DFT results

[r2SCAN meta-GGA] TiN (Fm-3m), ordered alloy with Mn on 1 of 8 Ti sites, neutral Ti7MnN8 cell of symmetry Fm-3m, in tension along [100], other stresses relaxed: tensile Cauchy stress σ at a strain of 1% = 4.59 GPa, tensile Cauchy stress σ at a strain of 2.5% = 10.5 GPa, tensile Cauchy stress σ at a strain of 5% = 18.4 GPa, tensile Cauchy stress σ at a strain of 7.5% = 24.0 GPa, tensile Cauchy stress σ at a strain of 10% = 27.8 GPa, tensile Cauchy stress σ at a strain of 12.5% = 29.9 GPa
[r2SCAN meta-GGA] PtAl₂ (#225), CaF2 prototype, tensile axis ∥ [100], constant hydrostatic P = 4 GPa, other σ_ij relaxed, σ = ε = 0 under pressure alone (remark: past the first instability in r2SCAN): tensile Cauchy stress σ at a strain of 25% = 22.3 GPa, tensile Cauchy stress σ at a strain of 27.5% = 24.9 GPa, tensile Cauchy stress σ at a strain of 30% = 27.5 GPa, tensile Cauchy stress σ at a strain of 32.5% = 30.4 GPa, tensile Cauchy stress σ at a strain of 35% = 33.0 GPa, tensile Cauchy stress σ at a strain of 37.5% = 35.3 GPa
[RPBE] Mo₅Si₃ (#140), W₅Si₃-type crystal, [110] tensile test, cell otherwise free to relax: tensile Cauchy stress σ at a strain of 1% = 3.29 GPa, tensile Cauchy stress σ at a strain of 2.5% = 7.75 GPa, tensile Cauchy stress σ at a strain of 5% = 13.9 GPa, tensile Cauchy stress σ at a strain of 7.5% = 18.4 GPa, tensile Cauchy stress σ at a strain of 10% = 21.6 GPa
[RPBE] LiF (#225), under uniaxial tension along [110], all other stress components relaxed: tensile Cauchy stress σ at a strain of 1% = 0.97 GPa, tensile Cauchy stress σ at a strain of 2.5% = 2.28 GPa, tensile Cauchy stress σ at a strain of 5% = 4.10 GPa, tensile Cauchy stress σ at a strain of 7.5% = 5.51 GPa, tensile Cauchy stress σ at a strain of 10% = 6.59 GPa, tensile Cauchy stress σ at a strain of 12.5% = 7.34 GPa